Simulation summary

compound & symmetry & case & functional & energy per atom referenced to the P3 atomic arrangement [meV per atom] \\
\hline
ordered Ge$_{0.25}$Si$_{0.75}$O$_{2}$ & P321, No. 150 & ordered, space group P321, 12% unlike pairs & DFT (PBE) & -4.984 \\